CoAlCl6 (space group C2, monoclinic) by r2SCAN+U+rVV10 → conduction-band effective mass 6.30 m_e
MgAgSn2 (space group P4/mmm, tetragonal) by r2SCAN → shear modulus μ 11.0 GPa, E-modulus 31.1 GPa, Poisson's ratio (μ) 0.41, density 6.83 g/cm^3, bulk modulus 59.8 GPa, A^U 1.6
Ti4Co3Pd (space group R-3m, rhombohedral) by r2SCAN → elastic constant C11 248 GPa, elastic constant C12 121 GPa, elastic constant C13 103 GPa, elastic constant C33 261 GPa, elastic constant C44 59.7 GPa, elastic constant C14 -18.1 GPa
YPd2Ag (space group Fm-3m) by r2SCAN → reflectance at 450 nm 39 %, reflectance at 550 nm 36 %, reflectance at 633 nm 39 %, reflectance at 650 nm 39 %
CsLiMnCl6 (space group P312) by HSE06 → calculated bandgap energy 2.3 eV
Tl3Al7S12 (space group P21, monoclinic) by r2SCAN → density of states effective mass for electrons 2.9 m_e, conduction band effective density of states Nc at 300 K 1.2e+20 cm^-3, energy offset of the second conduction band from the first 0.01 eV, hole mass 1.5 m_e, m*_DOS,h 2.0 m_e, valence-band effective DOS at 300 K 6.8e+19 cm^-3
AlTa3(PO4)6 (space group R3) by r2SCAN → mean Bader effective charge QB of Al 2.64 e, mean Bader effective charge QB of Ta 3.18 e, mean Bader effective charge QB of P 3.93 e, mean Bader effective charge QB of O -1.49 e
La2MnFeO6 (space group C2/m) by r2SCAN+U → VB1–VB2 splitting in the spin channel of the VBM 1.16 eV
HfPd6Sb (space group P4/mmm, tetragonal) by r2SCAN → Hf-5d N(EF) per eV per Hf atom 0.43, Pd-4d N(EF) per eV per Pd atom 0.32, Sb-5s N(EF) per eV per Sb atom 0.024, Sb-5p N(EF) per eV per Sb atom 1.01
La3Tl5 (space group Cmcm, orthorhombic) by r2SCAN → calculated band gap with SOC 0.00 eV
Ce2MgCu2 (space group P4/mbm) by r2SCAN → formation energy -0.1 eV atom⁻¹
SrZrN2 (space group R-3m) by r2SCAN → magnitude of the Zr quadrupole coupling constant 16.3 MHz, position of the highest-frequency peak in the zirconium NQR spectrum 4.89 MHz, Vzz(N) 0.192 ×10²¹ V/m², N-site field-gradient asymmetry parameter 0.00, magnitude of the N quadrupole coupling constant 0.095 MHz, position of the highest-frequency peak in the nitrogen NQR spectrum 0.071 MHz